At the rev-vdW-DF2 level, solid W(C5H8N2)(CO)5 (C5H8N2 has SMILES Cn1[c-][n+](C)cc1) (molecular crystal, space group Cc, 4 formula units per primitive cell, hypothetical packing copied from the Cr analogue) shows a mean W-C bond length of 2.072 Å, a shortest intermolecular O-H contact of 2.31 Å, a shortest intermolecular O-C contact of 2.97 Å, a shortest intermolecular C-H contact of 2.73 Å and a shortest intermolecular W-C contact of 4.25 Å.